First-principles data

| compound | system | functional | remark | result |
|---|---|---|---|---|
| single Mg atom adsorbed at an A-type, square-microfaceted step of Os(0001) | - | r2SCAN+rVV10 | this method missed its lab check on metal adatoms | adsorption energy at the base of the step, with respect to an isolated atom (negative means binding) -3.680 eV |
| (111) face of bare iridium | ordered monolayer of the alkyne C20H38 (R-C≡CH → RCC* + ½ H2, R = octadecyl), 5.24 molecules per nm², 1 per cell | BEEF-vdW on rev-vdW-DF2 geometries | this kind of calculation missed its lab check; such changes were mostly too negative | work function difference (coated minus uncoated) -2.47 eV |
| reaction Co(CH3C(CH2)CH3)(tmeda)Cl* → Co(tmeda)Cl* + CH3C(CH2)CH3* on Al/Co-terminated CoAl(110) | tmeda: tetramethylethylenediamine | harmonic transition-state theory on RPBE//rev-vdW-DF2 | - | log10(k_rev/s⁻¹) at 300 °C, per site at unit coverages 1.1 |
| MgAl2O4 spinel | zinc substitutional on aluminum (Zn_Al) | HSE | a lower state may be missing; not checked against measurements | ZPL position for electron capture by a center of charge 0 5.78 eV; Franck–Condon relaxation energy on electron trapping by the 0 charge state 0.89 eV; mean phonon energy of the q → q − 1 electron-capture transition with q = 0 79 meV; lower bound on the electron–phonon coupling strength (Huang–Rhys S) for electron capture at defect charge 0 11.3; classical barrier for nonradiative electron capture in the 0 charge state 6.70 eV; E_em (radiative e⁻ capture, initial charge 0) 4.89 eV |
| splitting of chemisorbed SiBrI2 into adsorbed SiBrI and an iodine adatom on Si-terminated Mo5Si3(110) | - | optB88-vdW//rev-vdW-DF2 | not checked against measurements | surface reaction energy ΔE, each adsorbate in its own cell -1.01 eV |
| interstitial F in non-crystalline Ga-Zn oxide of metal ratio Ga:Zn = 2:1 | mean over sites | HSE06 + transition-state theory with r2SCAN prefactors | a learned potential made the glass; not checked against measurements; a lower hop is often missed; one hop doesn't show how mobile it is; leaves out hops that are too fast for the theory, which lowers the mean | lg of the lowest-barrier F migration-hop rate in s⁻¹, charge -1, at 100 °C 2.4; lg of the lowest-barrier F migration-hop rate in s⁻¹, charge -1, at 250 °C 5.3; lg of the lowest-barrier F migration-hop rate in s⁻¹, charge -1, at 400 °C 6.9 |
| fluorinated (0001)-oriented alpha-phase Al2O3, fluorine areal density 10.2×10¹⁴ cm⁻² | ligand transfer F* + Zn(CH3)2 → CH3* + ZnF(CH3), which hands CH3 to a top Al atom (originally bonded to 2 O and 2 F), 1.37 nm² cell | rev-vdW-DF2//r2SCAN+rVV10 | r2SCAN+rVV10 missed its lab check on barriers; the starting site has a lower form | E(TS) − E(adsorbed state) 0.11 eV; transition-state energy relative to the separated reactants -0.33 eV; energy barrier of the back reaction from the adsorbed products 0.06 eV |
| clean antimony-terminated silicon (001) surface, 2×1 | neutral Pb atom on Si's site, 2.36 nm² cell | r2SCAN+rVV10 | this method missed its lab check | segregation energy from layer 9 to layer 2, negative if favorable -0.49 eV; ΔE_seg (L9 → L3, trough site between dimer rows), <0 favourable -0.37 eV; ΔE_seg (L9 → L4, trough site between dimer rows), <0 favourable -0.27 eV; segregation energy to the 4th atomic layer from the 9th, under a dimer row (negative = energetically favored) 0.15 eV; layer-9-to-layer-6 segregation energy, negative values favour segregation -0.02 eV |